Calculated properties

monoclinic Tl<sub>2</sub>OsO<sub>2</sub>F<sub>4</sub> (No. 12) by r2SCAN => principal component of the electric field gradient at the thallium site -2.51 ×10²¹ V/m², Tl-site field-gradient asymmetry parameter 0.75, principal component of the electric field gradient at the oxygen site -7.34 ×10²¹ V/m², O-site field-gradient asymmetry parameter 0.03, abs(C<sub>Q</sub>) for O 4.54 MHz, highest NQR transition frequency for O 1.36 MHz